Calculated properties

## reaction Ru(dmbd)(CO)3* + O* → Ru(dmbd)(CO)2* + CO2* on Ru(10-11), dmbd: 2,3-dimethylbutadiene
rev-vdW-DF2 results
remark: this method missed its lab check; only an estimate, as no saddle converged
E_act vs. separately adsorbed reactants: 1.64 eV